Calculated properties

SSe$_{2}$TeTi$_{2}$ (P3m1) / rVV10 (remark: without LO-TO splitting) / highest-frequency Γ mode without LO–TO splitting: 321 1/cm